Calculated properties

InLaBi$_2$O$_6$ (space group R3, no. 146) by vdW-DF3-opt2 (remark: doubtful) -> harmonic mean of the directional hole effective masses 3.843 mₑ
MgHg2ZnS4 (space group R3m) by r2SCAN -> harmonic mean of the directional hole effective masses 0.312 mₑ
Mg2SiO4 (space group P-3m1), -2.4% biaxial strain in the (0001) plane, other dimensions held by PBEsol+D3(BJ) -> harmonic mean of the directional hole effective masses 3.443 mₑ
CO$_2$-I, 1.5 GPa by TASK (remark: doubtful) -> harmonic mean of the directional hole effective masses 4.721 mₑ
C$_{13}$H$_{11}$Br$_2$N$_2$Sb (space group Cm, no. 8), +0.8% (001) biaxial strain by PBEsol (remark: doubtful) -> harmonic mean of the directional hole effective masses 8.118 mₑ
NbAl$_3$O$_7$ (space group Pnma, no. 62) by r²SCAN+D3(BJ)-ATM (remark: doubtful) -> harmonic mean of the directional hole effective masses 3.778 mₑ
Au2InAsSe4 (space group I-4), on the lattice of Au2GaAsSe4 by r2SCAN (remark: doubtful) -> harmonic mean of the directional hole effective masses 1.480 mₑ
Ti$_2$CaO$_5$ (space group P$\bar{1}$, no. 2), with the lattice vectors of CaGe$_2$O$_5$ by r2SCAN (remark: doubtful) -> harmonic mean of the directional hole effective masses 1.379 mₑ
AsSe (space group P2$_1$/c, no. 14), +2% [010] uniaxial strain by SCAN -> harmonic mean of the directional hole effective masses 0.842 mₑ
Ag$_3$AsS$_4$ (space group Pmn2$_1$, no. 31), +6.75% shear deformation between [100] and [010] by MS-B86bl -> harmonic mean of the directional hole effective masses 1.056 mₑ
orthorhombic SnSe (space group Pnma, no. 62), +0.75% [001] uniaxial strain by r²SCAN+rVV10 -> harmonic mean of the directional hole effective masses 0.326 mₑ, elastic strain energy 0.071 meV per atom, stress along the uniaxial loading direction (positive for tension) 0.124 GPa [expt.: unstrained SnSe (orthorhombic, distorted NaCl, Pnma): hole mass 0.15 m_e]
C24H16 (space group P21), at 2 GPa by LDA -> harmonic mean of the directional hole effective masses 2.218 mₑ
Ag$_2$BaSiO$_3$Se (space group Cmm2, no. 35) by WC (remark: doubtful: the gap is so narrow that the bands may be inverted) -> harmonic mean of the directional hole effective masses 1.192 mₑ
thiourea (CH$_4$N$_2$S) (space group Pnma, no. 62) by vdW-DF -> harmonic mean of the directional hole effective masses 1.486 mₑ
MgAu$_2$SiS$_3$Se (space group Cm, no. 8) by r2SCAN -> harmonic mean of the directional hole effective masses 0.479 mₑ, 50th-percentile optical transition energy 5.368 eV
GaAl4N5 (space group I4/m), -1.5% uniaxial strain along [100] by r2SCAN -> harmonic mean of the directional hole effective masses 0.608 mₑ, elastic strain energy 2.548 meV per atom, stress along the uniaxial loading direction (positive for tension) -6.391 GPa
AlMg$_2$NaSeS$_3$ (space group Cm, no. 8), -1% (010) biaxial strain by PBEsol (remark: doubtful) -> harmonic mean of the directional hole effective masses 1.567 mₑ
NaMgBiI6 (space group P312) by MN15-L -> harmonic mean of the directional hole effective masses 1.210 mₑ
BiSeI (space group P2$_1$/m, no. 11) by LAK -> harmonic mean of the directional hole effective masses 2.979 mₑ
ScOI (space group C2/m, no. 12), -3% (100) biaxial strain, out-of-plane dimension fixed by r²SCAN+D3(BJ) -> harmonic mean of the directional hole effective masses 0.650 mₑ, mean in-plane stress (negative in compression) -5.703 GPa
HgLiCsTe$_2$ (space group I$\bar{4}$m2, no. 119) by PBEsol -> harmonic mean of the directional hole effective masses 0.243 mₑ, G$_H$ 11.96 GPa, Young's modulus (Voigt–Reuss–Hill average) 30.08 GPa, elastic constant C$_{11}$ 45.71 GPa, elastic constant C$_{12}$ 7.90 GPa
CaSbO$_3$ (space group C2/m, no. 12) by mTASK (remark: doubtful) -> harmonic mean of the directional hole effective masses 0.955 mₑ
ZnSrO$_2$ (space group R$\bar{3}$m, no. 166), +2% (10$\bar{1}$0) biaxial strain by r2SCAN -> harmonic mean of the directional hole effective masses 1.406 mₑ, elastic strain energy 6.300 meV per atom, mean in-plane stress (negative in compression) 2.760 GPa
C14H8Se2 (space group P21/c), +2% biaxial strain in the (100) plane, other dimensions held by LDA -> harmonic mean of the directional hole effective masses 3.328 mₑ